Computed values

We ran r2SCAN+D4 on PtS2 (R-3m) and found that its incompressibility is 46 GPa. We ran the study of a defect (r2SCAN, against HSE06's band edges, with one trapped carrier's self-interaction removed) on beryllium in an interstitial position in rhombohedral Al₃GaO₆ (R3̄) and found that its E_form (mid-gap Fermi level, growth conditions favoring the defect) is 2.69 eV and its interstitial E_f at EF = Eg/2 (elemental chemical potential) is -0.04 eV.